First-principles data

Formula & Space group & System & Method & Remark & Result & lab value \\
\hline
Si5C7 & Cm & biaxially strained by +1% in the (010) plane & r²SCAN+D3(BJ) & - & average DOS within approximately ±0.4 eV of the Fermi level 0.089 states/eV per atom & - \\
Sn3C2Ge & P3m1 & - & rVV10 & - & average DOS within approximately ±0.4 eV of the Fermi level 0.210 states/eV per atom & - \\
Co3Ni2Cu3Al8 & Pmm2 & - & PBEsol & - & average DOS within approximately ±0.4 eV of the Fermi level 0.388 states/eV per atom; electron spin polarization in an energy window around EF 4.29 %; largest on-site spin moment 0.403 μB & - \\
Cu6SbAsSe8 & Amm2 & - & r²SCAN & - & average DOS within approximately ±0.4 eV of the Fermi level 0.336 states/eV per atom & - \\
NiSbS (nickel antimonide sulfide) & P213 & biaxially strained by +2.4% in the (001) plane & PBE & - & average DOS within approximately ±0.4 eV of the Fermi level 0.453 states/eV per atom & - \\
Tl6Sb5Bi & P-4m2 & - & r²SCAN & doubtful & average DOS within approximately ±0.4 eV of the Fermi level 0.153 states/eV per atom & - \\
CuIn4GaS8 & F-43m & (111) biaxial strain, ε∥ = +2%, ε⊥ = 0 & PBE & - & average DOS within approximately ±0.4 eV of the Fermi level 0.104 states/eV per atom; strain energy 7.743 meV atom⁻¹; half-trace of the in-plane stress tensor (compression negative) 2.962 GPa & - \\
V2RhCoGe2 & Pmn21 & - & LDA & - & average DOS within approximately ±0.4 eV of the Fermi level 0.952 states/eV per atom & - \\
GeSi9C2 & P3m1 & - & r²SCAN & - & average DOS within approximately ±0.4 eV of the Fermi level 0.072 states/eV per atom & - \\
ZrNb2TaSi8 & C222 & (001) biaxial strain, ε∥ = +3.6%, ε⊥ = 0 & PBE & - & average DOS within approximately ±0.4 eV of the Fermi level 0.347 states/eV per atom; strain energy 51.18 meV atom⁻¹; half-trace of the in-plane stress tensor (compression negative) 13.74 GPa & - \\
Ba4Bi3 & I-43d & +0.75% biaxial strain in the (111) plane & r²SCAN & doubtful & average DOS within approximately ±0.4 eV of the Fermi level 0.631 states/eV per atom & - \\
HfTa2C3 & C2/m & - & PBEsol & - & average DOS within approximately ±0.4 eV of the Fermi level 0.268 states/eV per atom; total-energy difference E − E(ordered P2/m) -7.540 meV atom⁻¹ & - \\
Hg (elemental mercury) & P6/mmm & - & optB88-vdW & - & average DOS within approximately ±0.4 eV of the Fermi level 0.158 states/eV per atom & - \\
FeAl2O4 (iron(II) aluminate) & Fd-3m & - & PBEsol & doubtful: the average over energy may be far from the value at the Fermi level itself, and can even change the other way & average DOS within approximately ±0.4 eV of the Fermi level 0.395 states/eV per atom & - \\
K2W3O9 & P-3m1 & - & PBE & - & average DOS within approximately ±0.4 eV of the Fermi level 0.165 states/eV per atom & - \\
Ti3MoAl8 & Amm2 & -0.75% [100] uniaxial strain & LDA & - & average DOS within approximately ±0.4 eV of the Fermi level 0.567 states/eV per atom & - \\
VSn3S7Se & P3m1 & - & LDA & - & average DOS within approximately ±0.4 eV of the Fermi level 0.308 states/eV per atom; electron spin polarization in an energy window around EF 64.72 %; largest on-site spin moment 1.089 μB & - \\
Mn3AgN & P-4m2 & biaxially strained by -1% in the (001) plane & PBE & - & average DOS within approximately ±0.4 eV of the Fermi level 0.809 states/eV per atom; largest on-site spin moment 3.130 μB; strain energy 2.082 meV atom⁻¹; half-trace of the in-plane stress tensor (compression negative) -2.371 GPa & unstrained Mn3AgN (Pm-3m): ordered moment = 3.1 μB (for Mn) \\
MnB2 (manganese diboride) & P6/mmm & biaxially strained by +1.5% in the (0001) plane & PBEsol & - & average DOS within approximately ±0.4 eV of the Fermi level 0.264 states/eV per atom; largest on-site spin moment 2.166 μB; strain energy 5.763 meV atom⁻¹; half-trace of the in-plane stress tensor (compression negative) 9.226 GPa & unstrained MnB2 (P6/mmm): ordered moment = 2.6 μB (for Mn, 77 K) \\
Mo3ReS8 & P-6m2 & - & rev-vdW-DF2 & - & average DOS within approximately ±0.4 eV of the Fermi level 0.251 states/eV per atom & - \\
Ti3C2Ge & P63/mmc & - & PBE & - & average DOS within approximately ±0.4 eV of the Fermi level 0.307 states/eV per atom & - \\
ZrTi3Si8 & C222 & biaxially strained by +1.5% in the (001) plane & LAK & - & average DOS within approximately ±0.4 eV of the Fermi level 0.332 states/eV per atom & - \\
Ru4Pt2NiAl7 & P4mm & at 6 GPa & SCAN & - & average DOS within approximately ±0.4 eV of the Fermi level 0.401 states/eV per atom & - \\
monoclinic RhBi2 & - & - & PBEsol & - & average DOS within approximately ±0.4 eV of the Fermi level 0.358 states/eV per atom & - \\